Simulation summary

TiSi₂ in Cmcm, Fe diffusion via vacancies, replacing titanium, paired with a titanium vacancy, with a < c < b / r2SCAN / QB(Fe, TS) from Bader charge analysis: -0.38 e / m_Fe at the TS: 1.44 μB / transition-state relaxation volume: 7.5 Å3 / shortest Fe–Si separation in the transition-state geometry: 2.18 Å / shortest Fe–Ti separation in the transition-state geometry: 2.81 Å
ZrC in Fm3̄m, Fe diffusion via vacancies, occupying the C lattice site, associated with a missing C atom / r2SCAN / QB(Fe, TS) from Bader charge analysis: -0.60 e / m_Fe at the TS: 2.12 μB / transition-state relaxation volume: 18.2 Å3 / shortest Fe–C separation in the transition-state geometry: 1.88 Å / shortest Fe–Zr separation in the transition-state geometry: 2.45 Å
HfC in Fm3̄m, interstitial Fe diffusion / r2SCAN / QB(Fe, TS) from Bader charge analysis: 0.20 e / m_Fe at the TS: 1.99 μB / transition-state relaxation volume: 18.4 Å3 / shortest Fe–C separation in the transition-state geometry: 1.83 Å / shortest Fe–Hf separation in the transition-state geometry: 2.16 Å
Fe_i in amorphous Si₃N₄, q = +3, average of the lowest-energy sites of the cells / r2SCAN (remark: a learned potential made the glass; charge or spin leaves the guest in some cells; the guest binds to a flaw of the glass in some cells) / QB(Fe): 1.52 e / M_tot: 4.5 μB
IrSi in Pnma, Fe migration by the interstitial mechanism, axes b < a < c / r2SCAN / QB(Fe, TS) from Bader charge analysis: 0.45 e / m_Fe at the TS: 2.90 μB / transition-state relaxation volume: 14.5 Å3 / shortest Fe–Si separation in the transition-state geometry: 2.22 Å / shortest Fe–Ir separation in the transition-state geometry: 2.42 Å
one Fe interstitial in organosilicate glass (SiCOH) with one CH3 per Si, q = -1, average of the lowest-energy sites of the cells / r2SCAN (remark: the glass is a bond-switching model) / QB(Fe): 0.45 e / M_tot: 3 μB